Calculated properties

| Formula | Symmetry | System | Functional | Remark | Energy relative to the ordered Fmmm structure [meV atom⁻¹] |
|---|---|---|---|---|---|
| ordered InTe0.5S0.5 | P4/mbm | - | DFT-PBEsol | - | -20.64 |
| In2Ga | Fmmm | Fmm2 order | LAK | doubtful: it includes the strain energy of another functional's geometry | 0.202 |
| Ga2TeSe | Pbcm | - | DFT-PBE | - | -3.732 |
| ordered Sc0.75In0.25N | Pmmm | - | MACE-MPA-0 (machine-learned potential) | - | 8.591 |